DFT results

PBE0-D3(BJ) on r²SCAN+rVV10 geometries predicts that the reaction In-O + HF → In-F + H-O of one molecule with one In-O bond in amorphous InGaZnO4 (at one 2.2 Å bond picked for a low transition state, with the attacked In bonded to 5 O, and the leaving O to 2 Zn and 2 In at angles of 103°, 104° and 105° to the bond) (remark: the same calculation in r2SCAN+rVV10 missed its lab check on reaction energies; a learned potential made the glass; other bonds change too; the search is unsure in glasses with a metal; the molecule falls apart with no barrier; includes a lasting rearrangement of the glass) has a ΔE_r with respect to the isolated gas molecule and the empty glass host (exothermic if < 0) of -0.96 eV.
PBE0-D3(BJ) on r²SCAN+rVV10 geometries gives the reaction Ge-Se + H2O → Ge-OH + H-Se of one molecule with one Ge-Se bond in amorphous GeSe2 (at one 2.36 Å bond picked as typical, with the attacked Ge bonded to 4 Se, and the leaving Se to 2 Ge at an angle of 95° to the bond) (remark: the same calculation in r2SCAN+rVV10 missed its lab check on reaction energies; a learned potential made the glass; other bonds change too) a ΔE_r with respect to the isolated gas molecule and the empty glass host (exothermic if < 0) of 0.42 eV.
r²SCAN+rVV10//rev-vdW-DF2 gives CHCCHCHC* dissociation into CHCHC* and CHC* on Ir(100) (remark: not checked against measurements) a ΔE of reaction with adsorbates at infinite separation of 0.28 eV.
optB88-vdW//rev-vdW-DF2 gives CH3OH(ads) → CH2OH(ads) + H(ads) on Mo(110) at a CO precoverage of 7.1 nm⁻² (slab cell with a surface area of 1.12 nm²) (remark: not checked against measurements) a ΔE of reaction with adsorbates at infinite separation of 0.09 eV.